First-principles data

| Compound | Symmetry | Case | Functional | Result | experimental value |
|---|---|---|---|---|---|
| CuCl | F-43m | on the lattice of CuBr | PBE0 | calculated minimum vertical band gap 2.147 eV | unstrained CuCl (sphalerite, F-43m): band gap = 3.4 eV (4.2 K, direct) |
| Pb6S5Se | C2/m | +0.8% uniaxial strain along [100] | r²SCAN | calculated minimum vertical band gap 0.696 eV | - |
| MgZn5S3Te3 | P3m1 | +0.75% uniaxial strain along [11-20] | HSE06@PBE | calculated minimum vertical band gap 1.278 eV | - |
| C2MgN2Se2 | P21/c | - | r²SCAN+D3(BJ) | calculated minimum vertical band gap 3.564 eV | - |
| cubic SnTiO3 | - | started as Pm-3m | AM05 | calculated minimum vertical band gap 1.030 eV | - |
| Mg3Nb2S8 | C2/m | - | SCAN0 | calculated minimum vertical band gap 3.641 eV | - |
| anatase-type SnO2 | I41/amd | - | HSE06 | calculated minimum vertical band gap 3.910 eV; relative energy E_rel (reference: Pbcn structure) 48.21 meV per atom | SnO2 (P42/mnm): band gap = 3.5 eV (n-type electrode) |
| KTlO | C2/m | +0.8% uniaxial strain along [100] | GLLB-SC | calculated minimum vertical band gap 3.425 eV | - |